formula  symmetry  system  method  density of states within about 0.2 eV of the Fermi level [states/eV per atom]
Na6CS  Pmmm  pressure: 3 GPa  GGA-PBEsol  0.295